Relaxed structures from a DFT study of Li on Zn's site in MgZnO2 (Pmc21)

They can include metastable forms and reference structures, such as a clean host or a free molecule. Learned potentials proposed many of the starting structures, and made any amorphous part.

A periodic cell (LiMg16O32Zn15, charge -1), relaxed in r2SCAN:
64
Lattice="-6.5291 5.614 5.1527 -6.5291 5.614 -5.1527 -6.5291 -5.614 5.1527" pbc="T T T"
Mg -9.795 4.661 -2.569
Mg -6.522 4.68 -2.574
O -4.899 3.738 -1.995
O -8.157 3.75 -1.996
O -9.8 6.539 -1.978
Mg -6.528 0.946 -0.007
Mg -3.267 0.946 -0.008
Mg -13.045 0.97 0.044
Mg -9.811 0.971 0.039
Zn -11.426 3.712 0.033
Zn -8.157 3.751 -0.002
Zn -4.898 3.752 -0.005
Mg -9.789 6.575 -0.007
Zn -11.427 9.365 0
O -11.427 1.863 0.575
O -8.147 1.865 0.578
O -4.897 1.861 0.574
O -13.068 4.71 0.595
O -9.786 4.71 0.596
O -6.525 4.709 0.605
O -11.428 7.474 0.581
O -13.065 10.302 0.6
Mg -6.531 -0.953 2.584
Mg -9.804 -0.933 2.579
Zn -14.654 1.855 2.582
Li -11.426 1.885 2.572
Zn -8.205 1.856 2.581
Zn -4.899 1.871 2.569
Mg -13.042 4.63 2.571
Mg -9.813 4.632 2.573
Mg -16.322 4.666 2.58
Mg -6.532 4.668 2.578
Zn -14.7 7.477 2.577
Zn -11.427 7.467 2.575
O -8.169 -1.863 3.156
O -4.899 -1.845 3.173
O -13.073 0.906 3.172
O -9.782 0.906 3.175
O -6.527 0.925 3.173
O -14.697 3.756 3.158
O -11.428 3.763 3.162
O -8.156 3.757 3.156
O -4.899 3.759 3.158
O -16.319 6.527 3.204
O -13.066 6.52 3.172
O -9.788 6.521 3.171
Zn -8.17 -1.863 5.15
Mg -13.044 0.968 5.113
Mg -9.812 0.968 5.116
Mg -6.537 0.961 5.144
Zn -14.684 3.745 5.148
Zn -11.429 3.727 5.105
Zn -8.172 3.745 5.146
O -8.179 -3.748 5.732
O -14.684 1.859 5.739
O -8.171 1.859 5.739
O -9.801 -0.905 5.761
O -11.428 1.861 5.773
O -16.319 4.69 5.753
O -13.059 4.697 5.766
O -9.797 4.697 5.766
Zn -14.682 1.863 7.731
Zn -11.429 1.874 7.764
O -13.065 0.912 8.36

A periodic cell (LiMg16O32Zn15, charge +1), relaxed in r2SCAN with forces of up to 0.15 eV/Å left:
64
Lattice="-6.5291 5.614 5.1527 -6.5291 5.614 -5.1527 -6.5291 -5.614 5.1527" pbc="T T T"
Mg -6.416 4.552 -2.588
O -4.899 3.55 -1.957
O -8.123 3.805 -2.02
O -9.782 6.523 -1.953
Mg -6.526 0.945 -0.067
Mg -3.273 0.945 -0.069
Mg -13.034 0.979 0.01
Mg -9.823 0.98 0.01
Zn -4.899 3.711 0.015
Zn -11.429 3.762 0.019
Zn -8.16 3.784 -0.038
Mg -9.77 6.564 0.021
Zn -11.429 9.353 -0.01
O -11.429 1.894 0.538
O -11.428 7.461 0.544
O -4.899 1.818 0.607
O -8.159 1.867 0.569
O -13.085 4.699 0.598
O -9.773 4.7 0.599
O -6.521 4.686 0.63
O -13.05 10.325 0.615
Zn -15.037 2.083 2.429
Li -11.43 2.136 2.404
Zn -7.826 2.082 2.432
Mg -6.539 -0.951 2.549
Mg -3.259 -0.951 2.549
Zn -11.429 7.349 2.528
Zn -14.708 7.516 2.537
Mg -9.91 -1.064 2.563
Zn -4.901 1.86 2.582
Mg -13.058 4.649 2.564
Mg -9.8 4.649 2.565
Mg -16.345 4.723 2.603
Mg -6.513 4.722 2.6
O -8.203 -1.811 3.132
O -13.113 6.523 3.128
O -9.745 6.523 3.127
O -4.899 -1.77 3.185
O -6.548 0.909 3.199
O -14.71 3.782 3.178
O -11.43 3.82 3.161
O -8.147 3.783 3.179
O -4.9 3.75 3.156
O -16.312 6.575 3.19
O -12.186 0.657 3.361
O -10.658 0.656 3.361
Zn -8.169 -1.83 5.113
Zn -11.429 3.767 5.108
Mg -12.946 0.962 5.246
Mg -9.908 0.962 5.248
Mg -6.557 0.95 5.174
Zn -14.689 3.762 5.181
Zn -8.168 3.763 5.182
O -8.17 -3.747 5.721
O -14.635 1.851 5.675
O -8.22 1.853 5.677
O -13.073 4.721 5.744
O -9.785 4.722 5.743
O -9.807 -0.928 5.786
O -16.337 4.711 5.766
O -11.427 1.957 5.877
Zn -14.678 1.901 7.688
Zn -11.429 1.952 7.843
O -13.073 0.96 8.343

A periodic cell (LiMg40O80Zn39, charge -1), relaxed in r2SCAN:
160
Lattice="13.0582 0 0 6.5291 5.614 -10.3053 6.5291 11.228 5.1527" pbc="T T T"
Mg 6.536 4.679 -7.724
Mg 9.786 4.678 -7.724
Mg 13.055 4.659 -7.724
Mg 16.325 4.66 -7.724
Li 8.162 7.491 -7.739
Zn 11.381 7.466 -7.717
Zn 14.689 7.48 -7.729
Zn 17.999 7.465 -7.718
Mg 9.774 10.238 -7.734
Mg 19.604 10.238 -7.735
Mg 13.055 10.265 -7.73
Mg 16.324 10.265 -7.73
O 6.513 6.514 -7.133
O 9.809 6.514 -7.133
O 13.063 6.531 -7.129
O 16.316 6.532 -7.13
O 11.433 9.368 -7.143
O 14.69 9.367 -7.142
O 17.946 9.367 -7.143
O 21.219 9.378 -7.146
O 13.058 12.14 -7.125
O 16.322 12.14 -7.125
O 19.582 12.133 -7.129
O 22.856 12.133 -7.129
Zn 4.905 3.753 -5.152
Zn 8.161 3.754 -5.157
Zn 11.417 3.753 -5.153
Mg 6.544 6.58 -5.197
Mg 9.778 6.58 -5.197
Mg 13.052 6.573 -5.159
Mg 16.329 6.573 -5.159
Zn 8.162 9.335 -5.213
Zn 11.415 9.354 -5.16
Zn 14.691 9.357 -5.154
Zn 17.965 9.353 -5.16
Mg 13.056 12.175 -5.153
Mg 16.325 12.175 -5.152
Mg 19.59 12.163 -5.157
Mg 22.849 12.164 -5.157
Zn 14.691 3.746 -5.137
Zn 14.691 14.973 -5.139
Zn 17.957 14.967 -5.145
Zn 21.22 14.964 -5.15
Zn 24.483 14.967 -5.146
O 11.421 7.473 -4.561
O 14.69 7.474 -4.565
O 17.96 7.473 -4.56
O 11.422 13.077 -4.566
O 14.691 13.078 -4.567
O 17.96 13.076 -4.566
O 21.22 13.079 -4.564
O 13.053 15.908 -4.554
O 16.33 15.909 -4.554
O 6.532 4.703 -4.546
O 9.79 4.703 -4.546
O 13.054 4.7 -4.548
O 16.326 4.701 -4.547
O 8.161 7.473 -4.541
O 9.792 10.303 -4.537
O 13.057 10.304 -4.546
O 16.324 10.305 -4.546
O 19.589 10.302 -4.537
O 19.592 15.919 -4.547
O 22.848 15.92 -4.547
Zn 4.895 1.868 -2.559
Zn 8.161 1.872 -2.574
Zn 11.43 1.868 -2.559
Mg 6.529 4.666 -2.578
Mg 9.793 4.666 -2.578
Mg 13.059 4.659 -2.569
Mg 16.321 4.659 -2.569
Zn 8.161 7.485 -2.575
Zn 11.416 7.481 -2.58
Zn 14.689 7.479 -2.577
Zn 17.964 7.481 -2.579
Mg 9.787 10.268 -2.573
Mg 13.054 10.265 -2.576
Mg 16.326 10.266 -2.575
Mg 19.592 10.267 -2.573
Zn 11.422 13.092 -2.575
Zn 14.689 13.093 -2.576
Zn 17.958 13.092 -2.574
Zn 21.218 13.094 -2.572
Zn 14.691 1.87 -2.526
O 4.9 3.756 -1.989
O 8.161 3.755 -1.991
O 11.422 3.756 -1.99
O 14.69 3.764 -1.984
O 6.529 6.531 -1.957
O 9.792 6.531 -1.958
O 13.054 6.536 -1.973
O 16.325 6.537 -1.972
O 8.161 9.368 -1.965
O 11.422 9.366 -1.981
O 14.69 9.365 -1.989
O 17.957 9.366 -1.981
O 9.789 12.141 -1.957
O 13.055 12.136 -1.971
O 16.324 12.137 -1.971
O 19.59 12.14 -1.957
O 11.425 14.969 -1.99
O 14.69 14.965 -1.99
O 17.954 14.969 -1.99
O 21.219 14.976 -1.98
Mg 3.251 0.968 0.046
Mg 6.53 0.953 0.004
Mg 9.793 0.954 0.004
Mg 13.074 0.968 0.047
Zn 4.893 3.744 0.008
Zn 8.162 3.747 0
Zn 11.43 3.743 0.007
Zn 14.691 3.705 0.04
Mg 6.531 6.572 0.008
Mg 9.792 6.572 0.008
Mg 13.058 6.571 0.001
Mg 16.323 6.572 0.002
Zn 8.162 9.364 0.02
Zn 11.422 9.363 0.007
Zn 14.69 9.361 0.001
Zn 17.958 9.363 0.008
Mg 9.792 12.189 0.018
Mg 13.057 12.187 0.002
Mg 16.324 12.188 0.003
Mg 19.59 12.189 0.018
O 1.634 1.859 0.57
O 4.913 1.865 0.583
O 8.162 1.864 0.583
O 11.411 1.865 0.582
O 3.272 4.708 0.593
O 6.533 4.701 0.605
O 9.79 4.701 0.605
O 13.051 4.708 0.593
O 8.162 7.478 0.599
O 11.425 7.48 0.591
O 14.69 7.48 0.588
O 17.957 7.48 0.591
O 9.796 10.315 0.622
O 13.059 10.313 0.606
O 16.322 10.314 0.606
O 19.586 10.315 0.622
O 11.429 13.093 0.595
O 14.69 13.091 0.587
O 17.953 13.093 0.596
O 21.22 13.091 0.614
Zn 4.893 7.473 2.581
Zn 8.161 7.481 2.588
Zn 11.43 7.473 2.581
Zn 14.69 7.46 2.58
Mg 6.526 10.276 2.598
Mg 9.796 10.275 2.598
Mg 13.06 10.266 2.579
Mg 16.32 10.267 2.58
O 8.161 9.364 3.17
O 11.43 9.358 3.166
O 14.69 9.353 3.163
O 17.95 9.359 3.166
O 9.804 12.141 3.2
O 13.063 12.138 3.18
O 16.318 12.139 3.18
O 19.578 12.141 3.201

A periodic cell (LiMg40O80Zn39, charge +1), relaxed in r2SCAN:
160
Lattice="13.0582 0 0 6.5291 5.614 -10.3053 6.5291 11.228 5.1527" pbc="T T T"
Li 8.161 7.746 -7.905
Zn 11.743 7.688 -7.85
Zn 17.634 7.687 -7.851
Mg 6.643 4.545 -7.731
Mg 9.681 4.546 -7.732
Mg 13.042 4.638 -7.731
Mg 16.338 4.637 -7.731
Zn 14.69 7.475 -7.718
Mg 9.769 10.31 -7.729
Mg 13.075 10.332 -7.704
Mg 16.306 10.333 -7.703
Mg 19.611 10.308 -7.729
O 13.046 6.519 -7.104
O 16.333 6.518 -7.104
O 11.425 9.4 -7.129
O 14.69 9.356 -7.143
O 17.954 9.398 -7.128
O 21.219 9.43 -7.132
O 13.06 12.179 -7.113
O 16.32 12.179 -7.113
O 19.578 12.173 -7.117
O 22.859 12.175 -7.118
O 7.401 6.276 -6.941
O 8.929 6.277 -6.941
Zn 8.162 9.391 -5.184
Zn 14.69 14.967 -5.164
Zn 21.219 14.975 -5.16
Zn 4.914 3.746 -5.135
Zn 8.161 3.691 -5.141
Zn 11.408 3.746 -5.135
Zn 14.691 3.742 -5.144
Mg 13.04 6.556 -5.12
Mg 16.342 6.556 -5.12
Zn 11.392 9.358 -5.115
Zn 14.692 9.355 -5.139
Zn 17.988 9.358 -5.115
Mg 13.047 12.187 -5.142
Mg 16.334 12.188 -5.141
Mg 19.583 12.209 -5.145
Mg 22.857 12.211 -5.145
Zn 17.943 14.99 -5.15
Zn 24.496 14.99 -5.148
Mg 6.652 6.555 -5.046
Mg 9.674 6.554 -5.045
O 13.049 4.687 -4.552
O 16.333 4.688 -4.552
O 11.365 7.442 -4.626
O 18.018 7.441 -4.627
O 14.691 7.462 -4.583
O 13.049 10.296 -4.567
O 16.333 10.296 -4.566
O 14.691 13.081 -4.577
O 21.219 13.105 -4.557
O 6.552 4.677 -4.518
O 9.771 4.676 -4.517
O 9.798 10.342 -4.538
O 19.584 10.34 -4.538
O 11.433 13.115 -4.546
O 17.949 13.115 -4.547
O 13.073 15.943 -4.523
O 16.308 15.943 -4.524
O 19.585 15.928 -4.542
O 22.854 15.928 -4.542
O 8.163 7.567 -4.426
Zn 8.161 1.85 -2.586
Zn 4.895 1.862 -2.592
Zn 11.428 1.861 -2.592
Zn 14.69 1.882 -2.559
Mg 13.056 4.652 -2.581
Mg 16.325 4.654 -2.581
Zn 11.397 7.465 -2.595
Zn 14.69 7.47 -2.58
Zn 17.985 7.464 -2.595
Mg 13.042 10.232 -2.586
Mg 16.34 10.232 -2.585
Mg 9.787 10.294 -2.568
Mg 19.595 10.293 -2.568
Zn 14.691 12.946 -2.593
Zn 11.432 13.11 -2.56
Zn 17.951 13.11 -2.56
Zn 21.219 13.108 -2.572
Mg 6.539 4.635 -2.549
Mg 9.783 4.634 -2.548
Zn 8.161 7.525 -2.465
O 4.896 3.741 -1.985
O 8.161 3.72 -1.956
O 11.427 3.74 -1.985
O 14.691 3.772 -2.002
O 6.532 6.508 -1.956
O 9.791 6.509 -1.956
O 13.042 6.535 -2.002
O 16.339 6.536 -2.002
O 11.405 9.338 -2.011
O 17.977 9.337 -2.01
O 14.691 9.352 -2.007
O 13.026 12.091 -1.981
O 16.355 12.091 -1.981
O 9.797 12.172 -1.965
O 19.584 12.17 -1.965
O 14.691 14.772 -1.963
O 11.474 15.029 -1.979
O 17.908 15.029 -1.979
O 21.219 15 -1.984
O 8.162 9.411 -1.94
Mg 6.537 0.931 -0.038
Mg 9.787 0.93 -0.039
Mg 3.231 0.97 -0.003
Mg 13.093 0.969 -0.003
Zn 8.163 3.736 0.026
Zn 4.878 3.775 -0.018
Zn 11.446 3.775 -0.018
Zn 14.691 3.751 -0.003
Mg 6.528 6.558 0.016
Mg 9.796 6.559 0.016
Mg 13.055 6.582 -0.018
Mg 16.327 6.582 -0.018
Zn 17.965 9.348 -0.014
Zn 8.162 9.372 0.036
Zn 11.416 9.35 -0.015
Zn 14.691 9.352 -0.011
Mg 9.793 12.193 0.007
Mg 13.054 12.16 -0.009
Mg 16.329 12.159 -0.009
Mg 19.589 12.192 0.006
O 1.633 1.896 0.543
O 8.162 1.838 0.61
O 4.899 1.851 0.594
O 11.425 1.85 0.594
O 3.271 4.715 0.6
O 6.526 4.677 0.633
O 9.8 4.678 0.633
O 13.052 4.715 0.6
O 8.162 7.47 0.594
O 11.422 7.473 0.587
O 14.691 7.47 0.575
O 17.961 7.472 0.587
O 9.804 10.319 0.605
O 13.053 10.289 0.589
O 16.329 10.288 0.589
O 19.577 10.318 0.605
O 14.692 13.042 0.593
O 11.436 13.09 0.577
O 17.947 13.09 0.577
O 21.22 13.093 0.599
Zn 4.892 7.507 2.575
Zn 8.161 7.514 2.585
Zn 11.431 7.507 2.575
Zn 14.689 7.488 2.57
Mg 9.8 10.289 2.572
Mg 13.055 10.26 2.559
Mg 16.324 10.259 2.559
Mg 19.58 10.288 2.572
O 8.161 9.394 3.164
O 11.42 9.382 3.173
O 14.69 9.373 3.16
O 17.96 9.382 3.174
O 13.054 12.135 3.164
O 16.326 12.134 3.163
O 9.8 12.153 3.18
O 19.58 12.152 3.18

A periodic cell (LiMg16O32Zn15, charge +1), relaxed in HSE06 with forces of up to 0.42 eV/Å left:
64
Lattice="-6.5291 5.614 5.1527 -6.5291 5.614 -5.1527 -6.5291 -5.614 5.1527" pbc="T T T"
Mg -6.409 4.548 -2.593
O -4.899 3.549 -1.957
O -8.119 3.805 -2.021
O -9.773 6.536 -1.966
Mg -6.527 0.942 -0.063
Mg -3.273 0.941 -0.064
Mg -13.036 0.983 0.013
Mg -9.822 0.984 0.013
Zn -4.899 3.706 0.014
Zn -11.428 3.767 0.018
Zn -8.163 3.785 -0.041
Mg -9.77 6.566 0.014
Zn -11.429 9.349 -0.014
O -11.429 1.902 0.538
O -11.428 7.462 0.546
O -4.899 1.82 0.613
O -8.155 1.874 0.581
O -13.087 4.702 0.595
O -9.77 4.702 0.596
O -6.521 4.681 0.626
O -13.047 10.322 0.611
Zn -15.022 2.084 2.433
Li -11.43 2.132 2.397
Zn -7.838 2.082 2.434
Zn -11.429 7.355 2.528
Zn -14.704 7.511 2.543
Mg -9.918 -1.066 2.559
Mg -6.54 -0.947 2.55
Mg -3.259 -0.946 2.551
Zn -4.901 1.857 2.586
Mg -13.058 4.645 2.563
Mg -9.799 4.645 2.564
Mg -16.348 4.727 2.6
Mg -6.51 4.727 2.598
O -8.208 -1.81 3.131
O -13.104 6.521 3.129
O -9.752 6.521 3.128
O -4.9 -1.771 3.186
O -6.557 0.922 3.187
O -4.9 3.748 3.155
O -14.717 3.78 3.175
O -11.429 3.813 3.165
O -8.141 3.779 3.175
O -16.314 6.577 3.191
O -12.178 0.663 3.359
O -10.672 0.662 3.36
Zn -8.166 -1.829 5.111
Zn -11.428 3.763 5.111
Mg -6.558 0.952 5.167
Zn -14.69 3.759 5.178
Zn -8.167 3.76 5.178
Mg -12.941 0.959 5.255
Mg -9.914 0.959 5.256
O -8.174 -3.741 5.732
O -14.632 1.85 5.68
O -8.224 1.851 5.681
O -13.075 4.716 5.742
O -9.782 4.716 5.742
O -9.806 -0.933 5.781
O -16.339 4.708 5.763
O -11.428 1.954 5.883
Zn -14.681 1.896 7.695
Zn -11.428 1.955 7.845
O -13.071 0.962 8.343

A periodic cell (LiMg16O32Zn15, charge -1), relaxed in HSE06:
64
Lattice="-6.5291 5.614 5.1527 -6.5291 5.614 -5.1527 -6.5291 -5.614 5.1527" pbc="T T T"
Mg -9.796 4.661 -2.572
Mg -6.525 4.682 -2.575
O -8.16 3.748 -1.991
O -4.898 3.74 -1.993
O -9.8 6.541 -1.981
Mg -6.533 0.947 -0.006
Mg -3.265 0.948 -0.008
Mg -13.042 0.972 0.042
Mg -9.812 0.971 0.04
Zn -11.427 3.709 0.038
Zn -8.156 3.749 0
Zn -4.899 3.749 -0.006
Mg -9.787 6.572 -0.007
Zn -11.428 9.363 -0.001
O -11.426 1.865 0.573
O -8.149 1.868 0.584
O -4.899 1.86 0.576
O -13.07 4.705 0.592
O -9.786 4.705 0.592
O -6.523 4.706 0.603
O -11.427 7.474 0.581
O -13.062 10.301 0.596
Mg -6.53 -0.952 2.581
Mg -9.801 -0.931 2.577
Zn -14.649 1.857 2.584
Li -11.427 1.883 2.569
Zn -8.207 1.857 2.585
Zn -4.899 1.872 2.569
Mg -13.041 4.629 2.571
Mg -9.814 4.629 2.572
Mg -16.322 4.67 2.578
Mg -6.533 4.67 2.578
Zn -14.697 7.478 2.58
Zn -11.428 7.472 2.574
O -8.166 -1.866 3.16
O -4.899 -1.848 3.178
O -13.076 0.905 3.171
O -9.78 0.906 3.173
O -6.525 0.927 3.172
O -14.699 3.756 3.163
O -11.427 3.767 3.166
O -8.156 3.756 3.162
O -4.898 3.758 3.159
O -16.319 6.532 3.2
O -13.062 6.522 3.17
O -9.794 6.522 3.169
Mg -13.043 0.969 5.111
Mg -9.812 0.969 5.113
Mg -6.539 0.959 5.146
Zn -11.427 3.72 5.103
Zn -8.17 -1.865 5.151
Zn -14.685 3.745 5.15
Zn -8.17 3.745 5.15
O -8.177 -3.746 5.735
O -14.684 1.862 5.743
O -8.171 1.862 5.744
O -16.322 4.686 5.748
O -9.803 -0.909 5.756
O -11.428 1.86 5.779
O -13.057 4.694 5.761
O -9.797 4.695 5.76
Zn -14.687 1.863 7.732
Zn -11.428 1.876 7.763
O -13.065 0.918 8.354

A periodic cell (LiMg16O32Zn15, net moment 1 μB), relaxed in HSE06 with forces of up to 0.12 eV/Å left:
64
Lattice="-6.5291 5.614 5.1527 -6.5291 5.614 -5.1527 -6.5291 -5.614 5.1527" pbc="T T T"
Mg -9.788 4.667 -2.566
Mg -6.532 4.674 -2.569
O -8.164 3.744 -1.997
O -4.899 3.746 -1.991
O -9.799 6.539 -1.989
Mg -13.046 0.971 0.038
Mg -9.81 0.97 0.037
Mg -6.532 0.955 -0.001
Mg -3.266 0.955 -0.001
Zn -11.428 3.718 -0.003
Zn -8.149 3.741 -0.012
Zn -4.899 3.747 -0.004
Mg -9.793 6.576 -0.02
Zn -11.428 9.364 0.002
O -11.428 1.884 0.606
O -8.153 1.867 0.58
O -4.899 1.859 0.576
O -13.066 4.699 0.582
O -9.791 4.699 0.582
O -6.528 4.695 0.608
O -11.428 7.475 0.578
O -13.061 10.307 0.605
Li -11.428 1.599 2.5
Mg -13.165 4.703 2.523
Mg -9.692 4.704 2.522
Mg -9.796 -0.94 2.583
Mg -6.539 -0.948 2.587
Zn -14.659 1.848 2.574
Zn -8.197 1.848 2.574
Zn -4.899 1.871 2.565
Mg -6.518 4.66 2.582
Zn -14.709 7.484 2.576
Zn -11.428 7.491 2.562
O -4.899 -1.858 3.146
O -8.164 -1.87 3.156
O -13.069 0.914 3.175
O -9.788 0.914 3.175
O -6.528 0.925 3.163
O -14.708 3.746 3.163
O -8.148 3.746 3.163
O -4.899 3.746 3.167
O -11.429 3.944 3.245
O -16.321 6.527 3.2
O -13.058 6.531 3.175
O -9.798 6.531 3.175
Zn -8.178 -1.873 5.141
Mg -13.058 0.949 5.12
Mg -9.798 0.949 5.12
Mg -6.534 0.962 5.132
Zn -14.71 3.738 5.151
Zn -8.146 3.738 5.151
Zn -11.428 3.705 5.285
O -8.174 -3.747 5.732
O -14.69 1.859 5.743
O -8.167 1.859 5.743
O -13.056 4.684 5.746
O -9.8 4.684 5.745
O -9.8 -0.919 5.761
O -11.428 1.844 5.766
O -16.325 4.692 5.758
Mg -9.809 -0.953 7.734
Zn -14.677 1.871 7.729
Zn -11.428 1.851 7.766
O -13.065 0.913 8.353

A periodic cell (LiMg16O32Zn15, charge +1), relaxed in DD-RSH-CAM with forces of up to 0.10 eV/Å left:
64
Lattice="-6.5291 5.614 5.1527 -6.5291 5.614 -5.1527 -6.5291 -5.614 5.1527" pbc="T T T"
Mg -6.407 4.544 -2.591
O -4.899 3.554 -1.97
O -8.118 3.804 -2.019
O -9.777 6.545 -1.971
Mg -6.524 0.934 -0.057
Mg -3.275 0.934 -0.057
Mg -13.032 0.973 0.005
Mg -9.825 0.973 0.006
Zn -4.899 3.707 0.011
Zn -11.428 3.774 0.015
Zn -8.157 3.79 -0.038
Mg -9.768 6.563 0.006
Zn -11.428 9.351 -0.019
O -11.429 1.902 0.522
O -11.429 7.457 0.538
O -4.9 1.822 0.606
O -8.156 1.873 0.57
O -13.088 4.707 0.593
O -9.769 4.707 0.593
O -6.516 4.685 0.638
O -13.045 10.318 0.621
Zn -15.026 2.095 2.423
Li -11.43 2.114 2.393
Zn -7.833 2.094 2.423
Mg -6.545 -0.937 2.549
Mg -3.254 -0.937 2.549
Zn -11.428 7.359 2.528
Zn -14.7 7.503 2.549
Mg -9.92 -1.07 2.562
Zn -4.9 1.86 2.582
Mg -16.347 4.728 2.602
Mg -13.054 4.658 2.56
Mg -9.803 4.658 2.56
Mg -6.51 4.727 2.602
O -8.21 -1.81 3.134
O -13.099 6.523 3.142
O -9.758 6.522 3.142
O -4.899 -1.761 3.18
O -6.551 0.93 3.182
O -14.715 3.79 3.171
O -11.428 3.812 3.156
O -8.142 3.79 3.171
O -4.899 3.754 3.153
O -16.318 6.574 3.189
O -12.159 0.644 3.378
O -10.695 0.644 3.378
Zn -8.171 -1.824 5.115
Zn -11.428 3.76 5.112
Mg -6.56 0.949 5.159
Zn -14.687 3.761 5.177
Zn -8.17 3.761 5.177
Mg -12.938 0.95 5.269
Mg -9.919 0.95 5.269
O -8.172 -3.741 5.723
O -14.631 1.846 5.681
O -8.226 1.846 5.681
O -13.072 4.715 5.745
O -9.785 4.715 5.745
O -9.812 -0.929 5.791
O -16.341 4.704 5.773
O -11.428 1.941 5.883
Zn -14.686 1.889 7.702
Zn -11.428 1.961 7.844
O -13.068 0.959 8.341

A periodic cell (LiMg16O32Zn15, charge -1), relaxed in DD-RSH-CAM:
64
Lattice="-6.5291 5.614 5.1527 -6.5291 5.614 -5.1527 -6.5291 -5.614 5.1527" pbc="T T T"
Mg -6.524 4.69 -2.574
O -4.898 3.744 -1.997
O -8.162 3.752 -1.996
O -9.801 6.541 -1.974
Mg -6.535 0.94 -0.004
Mg -3.264 0.941 -0.005
Mg -13.041 0.963 0.04
Mg -9.813 0.961 0.038
Zn -11.428 3.714 0.037
Zn -8.156 3.749 -0.001
Zn -4.899 3.75 -0.006
Mg -9.788 6.562 -0.005
Zn -11.429 9.364 -0.002
O -11.426 1.862 0.55
O -8.151 1.864 0.577
O -4.899 1.856 0.572
O -13.071 4.703 0.599
O -9.785 4.702 0.598
O -6.524 4.701 0.61
O -11.427 7.47 0.575
O -13.062 10.299 0.602
Mg -9.802 -0.922 2.577
Mg -6.529 -0.945 2.581
Mg -3.268 -0.945 2.58
Zn -14.653 1.859 2.581
Li -11.427 1.881 2.565
Zn -8.202 1.859 2.582
Zn -4.899 1.87 2.569
Mg -13.042 4.639 2.574
Mg -9.813 4.639 2.573
Mg -16.322 4.678 2.578
Mg -6.533 4.677 2.58
Zn -14.695 7.477 2.579
Zn -11.428 7.473 2.572
O -8.165 -1.862 3.155
O -4.898 -1.846 3.172
O -13.088 0.903 3.182
O -9.768 0.903 3.183
O -6.524 0.927 3.179
O -14.7 3.762 3.159
O -11.427 3.783 3.164
O -8.156 3.762 3.159
O -4.898 3.76 3.154
O -16.318 6.534 3.202
O -13.06 6.526 3.177
O -9.795 6.526 3.176
Mg -6.538 0.948 5.148
Mg -13.042 0.959 5.115
Mg -9.812 0.96 5.116
Zn -11.427 3.721 5.105
Zn -8.169 -1.865 5.151
Zn -14.686 3.747 5.15
Zn -8.168 3.747 5.15
O -8.175 -3.751 5.729
O -14.686 1.858 5.737
O -8.169 1.859 5.738
O -9.803 -0.913 5.761
O -11.428 1.856 5.774
O -16.323 4.684 5.753
O -13.058 4.693 5.765
O -9.796 4.694 5.763
Zn -14.689 1.862 7.731
Zn -11.428 1.874 7.76
O -13.066 0.92 8.355

A periodic cell (LiMg16O32Zn15, net moment 1 μB), relaxed in DD-RSH-CAM:
64
Lattice="-6.5291 5.614 5.1527 -6.5291 5.614 -5.1527 -6.5291 -5.614 5.1527" pbc="T T T"
Mg -9.781 4.683 -2.552
Mg -6.536 4.668 -2.574
O -8.166 3.748 -1.994
O -4.899 3.75 -1.996
O -9.797 6.547 -1.979
Mg -13.048 0.952 0.02
Mg -9.809 0.953 0.02
Mg -6.538 0.952 0.003
Mg -3.26 0.952 0.003
Zn -11.428 3.71 -0.006
Zn -8.146 3.737 -0.011
Zn -4.899 3.743 -0.006
Mg -9.792 6.578 -0.02
Zn -11.428 9.361 0.004
O -11.428 1.861 0.565
O -8.163 1.86 0.578
O -4.899 1.85 0.572
O -13.066 4.701 0.577
O -9.791 4.702 0.577
O -6.528 4.692 0.61
O -11.428 7.466 0.582
O -13.063 10.299 0.606
Li -11.428 1.52 2.453
Mg -13.175 4.726 2.51
Mg -9.682 4.726 2.51
Mg -9.791 -0.946 2.579
Mg -6.546 -0.931 2.6
Zn -14.656 1.85 2.576
Zn -8.2 1.85 2.576
Zn -4.899 1.87 2.566
Mg -6.516 4.66 2.578
Zn -14.712 7.489 2.572
Zn -11.428 7.487 2.569
O -4.899 -1.853 3.131
O -8.162 -1.866 3.158
O -13.074 0.896 3.175
O -9.783 0.897 3.174
O -6.53 0.933 3.174
O -14.702 3.757 3.157
O -8.154 3.757 3.157
O -4.899 3.75 3.164
O -16.316 6.519 3.193
O -13.065 6.535 3.18
O -9.791 6.535 3.18
O -11.428 4.03 3.265
Zn -8.181 -1.877 5.141
Mg -13.051 0.941 5.116
Mg -9.806 0.942 5.116
Mg -6.535 0.964 5.132
Zn -14.699 3.74 5.154
Zn -8.158 3.74 5.154
Zn -11.428 3.733 5.363
O -8.164 -3.754 5.731
O -14.684 1.854 5.736
O -8.172 1.854 5.736
O -9.8 -0.922 5.763
O -11.428 1.849 5.763
O -16.323 4.686 5.759
O -13.068 4.699 5.777
O -9.789 4.699 5.777
Mg -9.812 -0.954 7.73
Zn -14.673 1.875 7.725
Zn -11.428 1.841 7.772
O -13.069 0.906 8.345
